Computed values

Formula; System; Theory; Remark; Adsorption energy of the intact molecule, negative when bound [eV]
bare W(110); "H2O adsorbed on a full inhibitor layer of hexanethiol (bound by HexSH → C6H13S* + ½ H2; 6.1 per nm²), 1.48 nm² cell"; RPBE//r²SCAN+rVV10; "r2SCAN+rVV10 missed its lab check on layers' densities and losses; includes a rearrangement of the surface; the reference surface relaxed to a lower form"; 0.91
methylated a-SiO2 slab modeling SiOCH, bearing 2.8 Si-CH3 groups and 1.4 OH groups per nm²; "bis(ethylcyclopentadienyl)ruthenium adsorbed on a full inhibitor layer of (dimethylamino)trimethylsilane (bound by SiMe3(NMe2) + H* → SiC3H9* + C2H7N; 0.7 per nm²), cell footprint 1.45 nm²"; rev-vdW-DF2//r²SCAN+rVV10; "not checked against measurements; one patch of a glass that a learned potential made; the slab may have a lower form"; -0.67
pristine Ru(0001); "triethylaluminium adsorbed on a full inhibitor layer of aniline (bound by aniline → C6H6N* + ½ H2; 1.9 per nm²), less one molecule per cell,, cell footprint 1.57 nm²"; r²SCAN+rVV10; not checked against measurements; -2.70
a-Si3N4 (4.3 NH2/nm², 4.3 NH/nm²) after the reaction N-H* + MoF6 → N-MoF5* + HF; H2 adsorbed, cell footprint 1.16 nm²; optB88-vdW//r²SCAN+rVV10; "not checked against measurements; one patch of a glass that a learned potential made; the precursor's own reaction is doubtful; the slab has a lower form"; -0.11